Computed values

crystal, space group, system, functional, remark, formation energy E_f [eV]
SrAu2O4, I41/a, "neutral Sr vacancy, 28-atom cell, from the pure elements", MACE-MPA-0 (machine-learned potential), -, 8.46
GeSi2N4, R3m, "neutral antisite Ge on the Si sublattice (6-fold site), 28-atom cell, from the pure elements", GGA-PBE, doubtful: it includes the strain energy of another functional's geometry, 2.79
In2GaAlP4, I-4, "neutral vacant In site (site 1 of 2), 32-atom cell, from the pure elements", GGA-PBEsol, -, 4.18
antifluorite K2O, Fm-3m, "neutral K vacancy, 48-atom cell, K-rich", SevenNet-l3i5 (machine-learned potential), -, 0.81
4Hb-TaSe2, -, "neutral vacant Ta site (site 1 of 2), 36-atom cell, Se-rich", PET-OMat-S (machine-learned potential), doubtful: it includes the strain energy of another functional's geometry, 0.93
stishovite (SiO2), -, "neutral vacant Si site, under -3.6% of biaxial strain in the (001) plane, 24-atom cell, Si-rich", PET-OMat-S (machine-learned potential), -, 13.69
Mg2Cd2S3Se, Cmmm, "neutral vacant Se site, under -1% of biaxial strain in the (010) plane ({001} on the underlying tetragonal axes), 32-atom cell, from the pure elements", MACE-MPA-0 (machine-learned potential), -, 2.51
Al2AsSb, R3m, "neutral antisite As on the Sb sublattice, 28-atom cell, from the pure elements", SevenNet-0+D3(BJ) (machine-learned potential), -, -0.75
ferroelectric LiNbO3, -, "neutral vacant Li site, 40-atom cell, from the pure elements", GGA-PBEsol, -, 5.21
Hf3ZrCN3, Pmm2, "neutral interstitial B atom, 32-atom cell, from the pure elements", GGA-PBEsol, doubtful, 3.98
InGaPAs, Cm, "neutral antisite P on the As sublattice (next to 1 Ga and 3 In), 36-atom cell, from the pure elements", PET-OMAD-S (machine-learned potential), -, -0.06
LuScSi2O7, C2, "neutral vacant Si site, 33-atom cell, from the pure elements", GGA-PBEsol, -, 15.85